{"compound": "chalcopyrite CdSnAs2", "system": "ε = +2% along [100], all other strain components zero", "method": "r2SCAN", "⟨d_NN⟩ [Å]": 2.650, "minimum distance from Cd to its nearest neighbors [Å]": 2.680, "longest Cd bond length in the first coordination shell [Å]": 2.681}
{"compound": "2H-WTe2", "system": "under uniaxial strain of +1.5% in the [11-20] direction", "method": "rev-vdW-DF2", "cell volume per atom [Å³/atom]": 25.7}